First-principles data

compound  system  theory  remark  minimum segregation energy over all sites, relative to a substitutional site in bulk NiSi (negative if bound) [eV]
B-for-Si substitution at the (111) twin interface in MnP-type NiSi  1 solute atom per 1.14 nm²  RPBE  not checked against measurements  -0.50